Calculated properties

Crystal  Symmetry  System  Theory  Remark  Result
low-density a-InGaZnO$_{4}$ (ρ = 4.75 g/cm³)  -  O atom (bonded to 2 Ga and 1 Zn; 3.62 Å from the defect) at an O vacancy (charge +2; the missing O was bonded to 2 Ga and 1 Zn; nearest metals Ga at 2.5 Å, Ga at 2.9 Å, Zn at 3.0 Å, Ga at 3.6 Å and In at 3.8 Å)  HSE06 on r2SCAN geometries  such values missed their lab check; a learned potential made the glass  quadrupole coupling C_Q of ¹⁷O 4.89 MHz
gaseous SeH(SH)  -  name: hydrido(sulfanyl)selenium  r2SCAN-D4//ωB97X-D3(BJ)  not checked against measurements  vertical ionization energy 9.50 eV; adiabatic ionization energy 8.61 eV; adiabatic electron affinity 1.08 eV; anion vertical detachment energy 2.24 eV
Ba$_{3}$Zr$_{2}$O$_{7}$ in the Ruddlesden-Popper structure  -  stress-free, space group Cmcm, the ideal Ruddlesden-Popper cell's axes a ≤ b  DFT-LDA  the same calculation in r2SCAN+rVV10 missed its lab check; functionals give different space groups  soft-mode frequency along a 99 cm-1; soft-mode frequency along b 99 cm-1; soft-mode frequency along c 145 cm-1; soft-mode share of the ionic permittivity along a 0.40; soft-mode share of the ionic permittivity along b 0.40; soft-mode share of the ionic permittivity along c 0.40
cyclo[CH$_{2}$CH$_{2}$CH$_{2}$CHCH] surface species on tungsten (110)  -  -  detailed balance with unit sticking on r2SCAN+rVV10//rev-vdW-DF2  the same calculation in rev-vdW-DF2 missed its lab check on binding energies  log10 of the desorption rate constant in s⁻¹ (200 °C) -6.8; log10 of the desorption rate constant in s⁻¹ (300 °C) -2.5; log10 of the desorption rate constant in s⁻¹ (400 °C) 0.5
surface-hydroxylated m-HfO$_{2}$($\bar{1}$11) (2.3 OH_t and 2.3 OH_br per nm²)  -  surface Hf atom (bonded to 6 O, and to N of the adsorbate; 1.8 Å below the adsorbate-free surface's top heavy atom) beside the adsorbed product of the step O-Hf(NMe2)3* → O-HfH(NMe2)2* + MeN=CH2 (earlier: Hf(NMe2)4 binds at O-H and loses NMe2 as HNMe2), adsorbate coverage of 0.76 per nm²  r2SCAN+rVV10  the product may have lower forms  shortest bond length Hf-O 2.09 Å; longest bond length Hf-O 2.28 Å; bond length Hf-N (to the adsorbate) 2.39 Å
Si$_{3}$N$_{4}$ on the polar planes of Al$_{0.25}$Ga$_{0.75}$N  -  N atom (bonded to 1 H at 1.02 Å and 3 Si at 1.79 to 1.91 Å; 3.4 Å from the defect's centre; 3.2 Å into the amorphous Si3N4 from the interface at the metal face (0001) of Al0.25Ga0.75N) at an N vacancy (charge 0; spin moment 1 μB; 3.4 Å into the amorphous Si3N4 from the interface at the metal face (0001) of Al0.25Ga0.75N) in a stack  HSE06 ΔSCF  atoms' shifts narrowly missed their lab check; one small model of the interface; the mean of any spin-split line; includes this model's interface dipole  core-level N 1s binding-energy shift (relative to the mean line inside the Al0.25Ga0.75N without the defect) 2.46 eV
c-Si  -  pair made of a substitutional zinc atom and an iron interstitial defect, charge 0, spin 2, about Cs symmetry, nucleus: Si with 4 Si at 2.34 to 2.36 Å, 4.81 Å from the atom with the most spin, mean of 2 alike  r2SCAN on HSE06 geometries  -  net spin on the atom (in its Voronoi cell) 0.041 electrons
cubic SrTiO$_{3}$  Pm$\bar{3}$m, No. 221  substitutional carbon on the titanium site  HSE06 hybrid DFT  -  lowest stable charge 0.00 e
one Ti solute atom at a top-plane substitutional site of the Mo(321) stepped surface  -  -  rev-vdW-DF2  this method missed its lab check on pure metals  substitution energy (Ti taken from solid Ti, Mo returned to solid Mo) -0.92 eV; segregation energy (from the like site 4.0 Å deep, negative if this site is favored) -0.07 eV
amorphous-phase Si$_{4}$O$_{5}$N$_{2}$  -  one NH3 molecule, diffusion bottleneck of a single cell, in an Si6N1O5 ring, centered 1.67 Å from the closest atom of the guest-free glass, closest contact d(H–O) = 1.78 Å  PBE0-D3(BJ) on r2SCAN+rVV10 geometries  not checked against measurements; a learned potential made the glass  barrier to permeation (highest point of the easiest path through the glass, relative to the free gas) 0.94 eV; barrier to diffusion (highest point of the easiest path through the glass, relative to the lowest site) 1.91 eV
a-In-Ga-O (cation ratio In:Ga = 1:5)  -  O atom (bonded to 1 In and 2 Ga; 3.47 Å from the defect) at interstitial H (charge -1; as a hydroxyl; nearest metals Ga at 2.4 Å, Ga at 2.4 Å, In at 2.5 Å, In at 2.6 Å and Ga at 3.0 Å)  r2SCAN meta-GGA  not checked against measurements; a learned potential made the glass; metals trap two of the electrons, and in HSE06 such forms are almost never as stable as charge +1; without the cell's charged background, about 0.2 eV higher per unit of positive charge; with the core hole its sign may differ  initial-state O 1s binding-energy shift (relative to its element's mean in the defect-free film) -0.31 eV; initial-state O 1s binding-energy shift (relative to the same atom without the defect) -0.16 eV
junction of two C11b-phase MoSi$_{2}$(110) electrodes with interfacial C at an areal density of 2.8 atoms nm⁻²  -  bottom-to-top order, close-packed directions parallel  r2SCAN meta-GGA  this method missed its lab check; an idealized interface  work of separation (at the weakest cut) 3.21 J/m²
interstitial H in amorphous In-Zn oxide (In:Zn = 2:1)  -  mean over sites, Fermi level at the conduction band minimum, against ½H2  HSE06 (relaxed in HSE06)  a learned potential made the glass; not checked against measurements; some of its traps are shallow in r2SCAN, and may ionise in a larger cell  formation energy (charge -1) 0.75 eV; formation energy (charge -1, counting only the hydride at -1) 1.36 eV
the gas-phase reaction MoOF4 + SiF(OH)(OSiH3)2 → Mo(OSiF(OSiH3)2)(OH)F4  -  second reactant: a molecular model of a silanol beside a fluoride; surface modeled: silica  PBE0-D3(BJ)//ωB97X-D3(BJ)  not checked against measurements  activation enthalpy at 298 K (from separated reactants, singlet path) 79.5 kJ/mol
cyclo[CH$_{2}$CH$_{2}$CH$_{2}$CH$_{2}$CHCH]* → cyclo[CH$_{2}$CH$_{2}$CH$_{2}$CHCHCH]* + H* on Ru(10$\bar{1}$1)  -  -  r2SCAN+rVV10//rev-vdW-DF2  the same calculation in rev-vdW-DF2 missed its lab check  activation barrier from the adsorbed reactant 0.14 eV; energy of the transition state relative to the gas-phase reactant -1.87 eV
an isolated pair of neutral Co and Ru atoms  -  lowest electronic state found, relative to the separate atoms  scalar-relativistic CCSD(T)  not checked against measurements  interaction energy (0.7 Å apart) 541.1 eV; interaction energy (0.8 Å apart) 304.1 eV; interaction energy (1.1 Å apart) 61.88 eV; interaction energy (1.2 Å apart) 35.90 eV; interaction energy (1.3 Å apart) 20.50 eV; interaction energy (1.5 Å apart) 6.075 eV